When the removal of one fluorine atom from an isolated RuF5 molecule to leave RuF4 is calculated with r²SCAN-D4//ωB97X-D3(BJ) (remark: not checked against measurements), the ΔE_diss(0 K) is 3.04 eV.
We ran harmonic transition-state theory on rev-vdW-DF2 on the reaction O2* → 2 O* on Rh(111) precovered with 11.9 O per nm² (1.01 nm² cell) (remark: this method missed its lab check on clean surfaces' barriers) and found that its decadic logarithm of the forward rate coefficient in s⁻¹ at 200 °C is 9.0, its decadic logarithm of the forward rate coefficient in s⁻¹ at 300 °C is 9.7, its decadic logarithm of the forward rate coefficient in s⁻¹ at 400 °C is 10.2 and its log10 of the reverse rate constant in s⁻¹ at 300 °C, per site at unit coverages is -2.7.
When the (O_i + O_i) complex in HfZrO4 in Pc (alloy with ordered site occupancies, energetically preferred defect structure taken separately for each charge) is calculated with DD-r²SCAN (remark: not checked against measurements), the min eig(Pij), elastic dipole tensor, q = +2, EF − E_VBM = 0 (positive for expansion) is 12.2 eV, the intermediate principal value of the elastic dipole tensor (positive = expansive) for charge state +2, Fermi level at the VBM is 23.4 eV and the elastic dipole tensor, max. principal value (q = +2, EF at VBM, > 0 for expansion) is 35.5 eV.
When an O atom (neighbours Ga at 1.86 Å (which has 4 O), Ga at 1.88 Å (4 O), In at 2.16 Å (5 O)) in amorphous InGaZnO4 of low density (4.75 g/cm³) (defect-free, quenched sample 2) is calculated with r²SCAN ΔSCF (remark: not checked against measurements; a learned potential made the glass), the O 1s binding energy relative to the average for oxygen in the defect-free film is 0.56 eV.
We ran ωB97M-V//ωB97X-D3(BJ) on Ir(PF3)⁻ formation through loss of neutral CO in DEA to gaseous Ir(CO)(PF3) (remark: not checked against measurements; unsure, as CCSD(T) disagrees; includes a large, rough spin-orbit shift; a ground state's spin is unsure) and found that its reaction threshold energy from thermochemistry at 0 K is 0.97 eV.
When a C atom (in C2H6In; bonded to 3 H and In; one of 2 alike) of reacted InMe3 (split into C2H6In (on As) and CH3 (on Ga)) on bare GaAs(110) surface (adsorbed at an areal density of 0.74/nm²) is calculated with r²SCAN+rVV10 (remark: other products may be lower), the carbon–hydrogen bond length is 1.09 Å, the carbon–indium bond length is 2.16 Å and the vertical offset Δz from the highest non-H atom of the pre-adsorption surface is 2.0 Å.
We ran r²SCAN+rVV10 on C2H6 adsorbed on Ir(111), with a quarter layer of O in fcc hollows (2×2) (coverage 0.98 per nm², intact) and found that its shortest H-Ir bond length between adsorbate and surface is 2.00 Å, its maximum adsorption-induced C–H bond length change is 0.041 Å and its largest adsorption-induced change in C-C bond length is -0.010 Å.
When CH3CHCH2(ads) → CH2CHCH2(ads) + H(ads) on CoSi2(110) with mixed Co/Si termination is calculated with harmonic transition-state theory on RPBE//rev-vdW-DF2, the decadic logarithm of the forward rate coefficient in s⁻¹ at 200 °C is 3.1, the decadic logarithm of the forward rate coefficient in s⁻¹ at 300 °C is 4.8, the decadic logarithm of the forward rate coefficient in s⁻¹ at 400 °C is 6.0, the log10 of the reverse rate constant in s⁻¹ at 300 °C, per site at unit coverages is 9.6 and the log₁₀ of the surface reaction probability per collision from the gas phase at 300 °C is -8.2.
When an Al atom (in C4H10Al; bonded to 2 C, and to 2 N of the surface) of the adsorbed product of the step N-H* + AlEt3 → N-AlEt2* + C2H6 on (NH2 + H)/AlN(10-10) (one Al-NH2 bond per top Al, one N-H bond per top N) (adsorbed at an areal density of 1.08/nm²) is calculated with r²SCAN on r²SCAN+rVV10 geometries (remark: the product may have lower forms), the ground-state Bader charge of Al is 2.33 e, the Bader charge on core-ionised Al, counting the hole's positive charge is 2.39 e and the Bader electron gain ΔN of the adsorbate in response to core ionization (overestimates the transferred charge) is 0.37.
We ran PBE0-D3(BJ)//ωB97X-D3(BJ) on the gas-phase dissociation AlCl2(NHMe) → AlCl2 + NHMe (remark: not checked against measurements) and found that its ΔE_diss(0 K) is 4.04 eV.
When B_ad on TaSi2(10-12) (Si termination) (lowest-energy site at a coverage of 1.0 B/nm²) is calculated with rev-vdW-DF2, the lowest of the three vibrational frequencies of B (host atoms fixed) is 364 cm-1, the middle of three vibrational eigenfrequencies with only the B atom free to move is 556 cm-1 and the ν_max(B) (highest of 3 modes, fixed host) is 637 cm-1.
We ran TASK on r²SCAN geometries on Si3Ge in the P-4m2 structure with 2.08% substitution of Ge by Sb (2.5×10²⁰ cm⁻³) (ordered alloy supercell, periodic charge-neutral doping, pristine r2SCAN lattice constants, SOC not included) (remark: not checked against measurements) and found that its energy of the conduction valley at 0.33 of the way from Γ to Z relative to the band edge (undoped host) is 0.254 eV and its change on doping in the energy of the conduction valley at 0.33 of the way from Γ to Z relative to the band edge is 0.032 eV.
When (C_S–V_S) pair, both in one S plane, in free-standing trigonal-prismatic (2H) monolayer MoS2 is calculated with dielectric-dependent range-separated hybrid r²SCAN (remark: a charge is only barely stable; such values missed their lab check), the trap level Et − Ev (1−/2−) is 2.72 eV, the trap depth Ec − Et (1−/2−) is 0.03 eV and the (-1/-2) transition level referenced to vacuum is -3.94 eV.
We ran rev-vdW-DF2 on Sb_5 on clean α-Al2O3(0001) (putative global minimum, unreacted with the surface) (remark: the same calculation in r2SCAN+rVV10 missed its lab check; the flat form isn't level) and found that its binding energy per atom relative to isolated adatoms (positive = bound) is 1.36 eV, its energy to remove one atom from the cluster as an isolated adatom is 1.09 eV, its binding energy per atom relative to free atoms (positive = bound) is 2.59 eV and its E_3 + E_2 − EN (adsorbed clusters, N the total number of atoms) is 0.92 eV.
We ran ωB97X-D3(BJ) on gaseous Ru(CO)3(PH3)⁺ (doublet, cation of: tricarbonyl(phosphine)ruthenium) and found that its θ_max(C–Ru–P) is 180 deg.
When magnesium solute at the Σ3[1-10](111) symmetrical tilt grain boundary in body-centered cubic molybdenum (area per solute atom of 0.69 nm²) is calculated with DFT-PBEsol (remark: only its sign in r2SCAN was checked against measurements), the Rice-Wang change in work of separation per solute atom, solute at its most stable site on either fracture surface (negative if embrittling) is -1.34 eV.
When an O atom (of a hydroxyl; neighbours Ga at 2.13 Å (which has 5 O), In at 2.24 Å (5 O), In at 2.36 Å (6 O), In at 2.57 Å (6 O); H at 1.011 Å; 1.01 Å from the defect) at interstitial H (charge -1; as a hydroxyl; nearest metals Ga at 2.5 Å, In at 2.6 Å, In at 2.8 Å, In at 2.9 Å and In at 3.0 Å) in a-InGaO (In:Ga = 1:1) is calculated with HSE06 ΔSCF on r²SCAN geometries (remark: a learned potential made the glass; metals trap two of the electrons, and in HSE06 such forms are almost never as stable as charge +1; includes a lasting rearrangement of the glass; without the cell's charged background, about 0.2 eV higher per unit of positive charge), the O 1s binding energy relative to the average for oxygen in the defect-free film is 0.62 eV.
We ran r²SCAN+rVV10 on a neutral C atom on Si's site in Si(001)-(2×1)-H surface with the in-plane lattice strained +1.5% from its unstrained value (2.44 nm² surface cell) and found that its bond-averaged d(C–host) for C in the surface atomic layer is 1.97 Å, its average C–host bond length for C in the second atomic layer is 1.99 Å, its mean length of the C atom's bonds to the host (in the third atomic layer (between the dimer rows)) is 2.04 Å, its mean length of the C atom's bonds to the host (in the third atomic layer (under a dimer row)) is 1.98 Å, its mean length of the C atom's bonds to the host (in the fourth atomic layer (between the dimer rows)) is 2.04 Å and its mean length of the C atom's bonds to the host (in the fourth atomic layer (under a dimer row)) is 2.00 Å.
We ran r²SCAN+rVV10 on tetragonal P42/nmc HfO2 co-doped with Y on 3.12% of cation sites and F on 1.56% of anion sites (zero external stress, random alloy modelled by one Hf31YO63F SQS) (remark: not checked against measurements) and found that its shortest lattice parameter of the pseudocubic cell is 5.058 Å, its intermediate axis length of the pseudocubic unit cell is 5.058 Å and its longest cell edge in the pseudocubic setting is 5.187 Å.
When the reaction O-H* + Ru(dmbd)(CO)3 → O-Ru(CO)3(dmbd·H)* (Ru(dmbd)(CO)3 = tricarbonyl(2,3-dimethylbutadiene)ruthenium) on methylated a-SiO2 (SiOCH model) with 2.8 Si-CH3 and 1.4 OH per nm² (lateral cell area 1.45 nm², under 10 Pa of gas) is calculated with transition-state theory on r²SCAN+rVV10 (remark: this method missed its lab check on sticking probabilities; a lower path may exist; one patch of a glass that a learned potential made; the slab may have a lower form), the activation energy for reaction out of the adsorbed state from the Arrhenius equation at 250 °C is 1.14 eV, the log10 A (s⁻¹), reaction from the adsorbed state, 250 °C is 12.1, the log10 k_fwd (k_fwd in s⁻¹, adsorbed reactant) at 250 °C is 1.1, the log10 kr (reverse reaction, kr in s⁻¹) at 250 °C is 1.6 and the log10(r_fwd / s⁻¹) per site at 250 °C, reverse reaction neglected is -7.8.
We ran r²SCAN+rVV10//rev-vdW-DF2 on the reaction CH3NC* → CH3N* + C* on Si-terminated C49-TiSi2(021) (axes a < c < b) (remark: the same calculation in rev-vdW-DF2 missed its lab check) and found that its ETS − EIS, with the adsorbed reactant as initial state is 0.82 eV.
When bond scission in CH3N* yielding CH2N* + H* on Si-terminated TiSi(210) (axes chosen so that b < c < a) is calculated with optB88-vdW//rev-vdW-DF2 (remark: not checked against measurements), the ΔE_rxn (species adsorbed separately) is 0.56 eV.
We ran HSE06 (relaxed in HSE06) on vacant O site in amorphous In–Ga–Zn oxide (In:Ga:Zn = 4:1:1) (sample mean, EF at the conduction-band edge, referenced to ½O2) (remark: a learned potential made the glass; not checked against measurements) and found that its ΔEf(min) + ΔEm(long-range) for charge state +2 is 2.95 eV.
When the reaction [C4H4N]* + Hf(NMe2)4 → NMe2* + [C4H4N]Hf(NMe2)3 (Hf(NMe2)4 = tetrakis(dimethylamido)hafnium) at a full inhibitor layer of pyrrole (bound by pyrrole + OH* → C4H4N* + H2O; 3.3 per nm²) on amorphous HfO2 with 6.7×10¹⁴ OH/cm² (lateral cell area 1.19 nm², under 10 Pa of gas) is calculated with transition-state theory on rev-vdW-DF2//r²SCAN+rVV10 (remark: not checked against measurements; from a constrained structure, not a true saddle; one patch of a glass that a learned potential made; the constraint may raise the top; with estimated vibrations), the log10 k_fwd (k_fwd in s⁻¹, adsorbed reactant) at 250 °C is -7.5.